Computed values

| Formula | System | Functional | d(I–H) of the breaking bond [Å] | Mayer bond order for the I-H bond being cleaved | r_Ir–I (forming bond) [Å] | Mayer bond order of the incipient Ir···I bond | r_Ir–H (forming bond) [Å] | Mayer bond order of the incipient Ir···H bond |
|---|---|---|---|---|---|---|---|---|
| activated complex through which HI oxidatively adds to IrCl3 in the gas phase to yield IrHCl3I | triplet channel | ωB97X-D3(BJ) | 1.66 | 0.84 | 2.75 | 0.49 | 2.16 | 0.13 |